DFT results

Ni2HfN [I4/mmm, no. 139] by r²SCAN → average volume per atom 12 Å^3/atom
CrZrMg2 [P2_1/m, no. 11] by r²SCAN → mass density 3.84 g/cm³, ΔE vs. competing phases 98 meV per atom, cohesive energy 3.06 eV/atom, N(EF) 0.46 per eV per atom
NbCo2Pt [I4/mmm] by r²SCAN → formation energy -0.2 eV/atom
Ag4ZrAs3 [P2_1/m, no. 11] by r2SCAN+rVV10 → average volume per atom 18 Å^3/atom
OsPdS3 [P-1, no. 2] by r2SCAN+rVV10 → average volume per atom 17 Å^3/atom
HgCuBa2O4 [P4/mmm, no. 123] by r²SCAN → largest local moment 0.48 Bohr magnetons, volume magnetization μ0M 0.00 T, energetic preference for ferromagnetism over the lowest-lying alternative ordering -52 meV per magnetic atom
PtO7N2 [Cmme, no. 67] by r2SCAN+rVV10 (remark: the magnetic order is undecided) → net magnetization 0.0 μB/atom
Cu8GeSi3O16 [C222, no. 21], double counting: following, bands: r2scan, kelvin: 600 by r2SCAN+DMFT at 600 K, paramagnetic → maximum persistent local magnetic moment along one axis in the paramagnetic state (DMFT) 0.86 Bohr magnetons
Ge5Se4S [Cmcm, no. 63] by r2SCAN+rVV10 → formation energy -0.2 eV/atom
HoOCl [R-3m, no. 166] by r2SCAN+rVV10 → mass density 6.38 g/cm³, ΔE vs. competing phases -116 meV per atom
Mn2N [P42/mnm] by r²SCAN → formation energy -0.5 eV/atom
MnAu [P4/mmm] by r²SCAN → net magnetization 0.0 μB/atom
HgLiNaGe [P2_1/m, no. 11], (001) slab by r2SCAN+rVV10 → specific surface energy 0.5 J/m²
TiGeMoO6 [Pc, no. 7] by HSE → calculated minimum direct band gap 1.42 eV, mass density 5.65 g/cm³
HfNiO3 [R3c, no. 161] by r2SCAN+U → formation energy -2.8 eV/atom
VZnN2 [Pna2_1, no. 33], (001) slab by r²SCAN → specific surface energy 1.2 J/m²
Ru2TiP3 [Pnma, no. 62] by r2SCAN+rVV10 → mass density 6.64 g/cm³, ΔE vs. competing phases 79 meV per atom, cohesive energy 5.66 eV/atom, N(EF) 0.30 per eV per atom
GeTaO4 [C2/m, no. 12] by r²SCAN → formation energy -2.4 eV/atom
TaZn2Y2N5 [P1, no. 1] by r²SCAN → formation energy -1.2 eV/atom
TiCr2Ir3 [Cmcm] by r²SCAN → average volume per atom 14 Å^3/atom
NiGe4 [P-3m1, no. 164] by r²SCAN → average volume per atom 19 Å^3/atom
Cr2HfGeSe6 [Fdd2] by r²SCAN → largest local moment 2.95 Bohr magnetons, volume magnetization μ0M 0.30 T, energetic preference for ferromagnetism over the lowest-lying alternative ordering 18 meV per magnetic atom
Re3Se4Cl [P-1, no. 2] by r²SCAN → clamped-ion permittivity ε∞ computed with the r2SCAN functional 9.49
Zr2BeO5 [P2_1/c, no. 14] by r²SCAN → mass density 5.17 g/cm³, ΔE vs. competing phases 148 meV per atom, cohesive energy 7.08 eV/atom
Al3Si4Sb3 [Pm, no. 6] by r2SCAN+rVV10 → formation energy -0.1 eV/atom
Ga2TeSe2 [I4_1md, no. 109] by a fit to the RPA's screening (on r2SCAN's bands) → range-separation parameter μ 1.17 Å⁻¹
Cu2MnSiO4 [I-42m] by r2SCAN+U → shear elastic modulus 18 GPa, E-modulus 51 GPa
CrGe4 [Pmma, no. 51] by r²SCAN → average volume per atom 21 Å^3/atom
MnO2 [I4_1/amd, no. 141] by r2SCAN+U → net magnetization 0.0 μB/atom
FeBiO4 [P2/c, no. 13] by r2SCAN+U → formation energy -1.3 eV/atom
RuInO4 [I4_1md, no. 109] by HSE → calculated minimum direct band gap 1.83 eV
Sc4B3Bi [Pcca, no. 54] by r²SCAN → calculated energy band gap 0.0 eV